La5RuSn2 in Pbam, (010) surface, ending in La over Sn by DFT (r2SCAN) => work function 2.85 eV